Within SevenNet-0 (machine-learned potential), Cu2AlGaSe4 (P-3m1) is found to have an elastic stiffness coefficient c44 of 7.27 GPa.
In the lab, SiC (phase not stated) shows a bulk modulus of 220 GPa (approximate). Within PET-OMat-S (machine-learned potential), 2H-SiC is found to have a B0 of 209 GPa.
Within PBE, Ag2TaNbO6 (R3, rhombohedral) (external pressure of 6 GPa) is found to have an effective mass of electrons of 0.63 m_0.
Within PBEsol, ordered Zr0.25Ti0.75Si (Pm, monoclinic) (biaxial ε∥ = +3.6%, (001) plane) is found to have a DOS within ~0.2 eV of EF of 0.329 states/eV per atom, an energy relative to the unstrained structure of 32.65 meV/atom and a mean biaxial stress (tension positive) of 9.222 GPa.
IrTe2 (C2/m, monoclinic) (biaxial ε∥ = +2%, (001) plane) was studied in r2SCAN, where its DOS within ~0.2 eV of EF equals 0.190 states/eV per atom, its energy relative to the unstrained structure equals 11.86 meV/atom and its mean biaxial stress (tension positive) equals 3.880 GPa.
Within PBEsol+U, CdZnSSe (R3m) (-1% biaxial strain in the (0001) plane) is found to have an energy relative to the unstrained structure of 1.526 meV/atom and a mean biaxial stress (tension positive) of -1.040 GPa.
Mn3CoP4O16 (Pm, monoclinic) was studied in PBE+U, where its maximum atom-resolved spin moment equals 3.890 μ_B.
Within PBEsol, RhCo3 (Pm-3m, cubic) is found to have a net magnetization of 1.48 μB per atom.
ZrNbTi2O8 (C222, orthorhombic) (ε_biax = +2.4% in the (010) plane, all other strains zero) was studied in LDA, where its calculated E_gap equals 0.00 eV.
A two-dimensional (2D) nanosheet of MnPTe3 was studied in r2SCAN, where its electron work function equals 4.77 eV.
Within PET-MAD-S 1.6 (machine-learned potential), ordered Ta0.75Nb0.25C (I4/mmm, tetragonal) is found to have a B0 of 252 GPa.
hexagonal close-packed Ta was studied in PBEsol (remark: doubtful), where its average Fermi velocity equals 4.680 10⁵ m/s.
Within MACE-MPA-0 (machine-learned potential), Ba2RuNbO6 (P4/mmm) (remark: without LO-TO splitting) is found to have an ω_max(Γ) of 567 cm-1.
Within GW (G0W0@PBE), ordered Mg0.75Zn0.25O (Pm-3m, cubic) (biaxial ε∥ = +1%, (001) plane) is found to have a calculated direct band gap of 5.006 eV.
Ti3NiSi4 (Pm, monoclinic) (ε_biax = -4.5% in the (100) plane, all other strains zero) was studied in PBEsol, where its DOS within ~0.2 eV of EF equals 0.424 states/eV per atom, its energy relative to the unstrained structure equals 67.61 meV/atom and its mean biaxial stress (tension positive) equals -19.02 GPa.
Within MACE-MPA-0+D3(BJ) (machine-learned potential), K2CdH2Br2 (P4/mmm, tetragonal) is found to have an elastic stiffness coefficient c11 of 48.78 GPa, an elastic stiffness coefficient c12 of 25.38 GPa, an elastic stiffness coefficient c13 of -0.63 GPa, an elastic stiffness coefficient c33 of 18.36 GPa and an elastic stiffness coefficient c44 of -11.64 GPa.
W4Mo3N7 (P-6m2, hexagonal) (ordered, space group P-6m2, 7% unlike pairs) was studied in revTPSS (remark: doubtful: it includes the strain energy of another functional's geometry), where its energy relative to the P-6m2 ordering with 21% unlike pairs equals 11.66 meV/atom.
Within LDA, ordered Si1.5Ge0.5C (Cm, monoclinic) (biaxial ε∥ = -2.4%, (001) plane) (remark: doubtful) is found to have a DOS within ~0.4 eV of EF of 0.149 states/eV per atom.
Within PET-MAD-S 1.6+D3(BJ) (machine-learned potential), AgNO2 (Imm2, orthorhombic) (+2.4% axial strain in the [100] direction) (remark: without LO-TO splitting) is found to have an ω_max(Γ) of 1292 cm-1.
Within r2SCAN, Sr2Hf2O5Te (I422, tetragonal) (external pressure of 6 GPa) is found to have an average volume per atom of 15.9 Å³/atom.
Within PBEsol, MnCoAs4 (P2/m, monoclinic) (biaxial ε∥ = -1%, (001) plane) is found to have a longest As–neighbour distance in the first coordination sphere of 2.504 Å and an out-of-plane strain ε⊥ for the (001) orientation of 0.376 %.
Within PBEsol, MgSiAs2 (R-3m, rhombohedral) (biaxial ε∥ = +2%, (0001) plane) is found to have a minimum optical phonon frequency ω_min at the Γ point (imaginary modes negative) of 115.2 cm-1.
GeSi4C (Imm2, orthorhombic) was studied in PBEsol, where its DOS within ~0.2 eV of EF equals 0.077 states/eV per atom.
CsNaCd8Bi6 (Pmmm, orthorhombic) (ε_biax = +1.5% in the (001) plane, all other strains zero) was studied in PET-OMat-S (machine-learned potential), where its energy relative to the unstrained structure equals 1.836 meV/atom and its mean biaxial stress (tension positive) equals 0.565 GPa.
Ta3As5 (Pmmm) was studied in optB86b-vdW, where its DOS within ~0.2 eV of EF equals 0.543 states/eV per atom.
MgZn5S6 (Cm, monoclinic) (external pressure of 6 GPa) was studied in PBE, where its effective mass of electrons equals 0.20 m_0.
Al4TeSeS2 (P3m1, trigonal) (biaxial ε∥ = +0.5%, (0001) plane) was studied in SevenNet-l3i5+D3(BJ) (machine-learned potential), where its minimum optical phonon frequency ω_min at the Γ point (imaginary modes negative) equals 21.13 cm-1.
ordered CuCl0.5I0.5 (R-3m, rhombohedral) was studied in PET-OMat-S (machine-learned potential), where its average volume per atom equals 20.1 Å³/atom.
Within rev-vdW-DF2, In5Al2N7 (C2, monoclinic) (biaxial ε∥ = +0.8%, (001) plane) is found to have a harmonic average of the effective mass of holes over crystal directions of 0.205 m_0.
ordered Ge0.7Si0.3 (R3m, rhombohedral) (biaxial ε∥ = -1.5%, (0001) plane) was studied in PET-MAD-S 1.6 (machine-learned potential), where its energy relative to the unstrained structure equals 5.272 meV/atom and its mean biaxial stress (tension positive) equals -2.612 GPa.
WMo2 (Fmmm, orthorhombic) (-1% axial strain in the [001] direction) was studied in LDA, where its calculated E_gap equals 0.00 eV.
Within PBEsol, Ru2FeSn (Fm-3m, cubic) is found to have a Debye temperature from elastic constants of 408.8 K.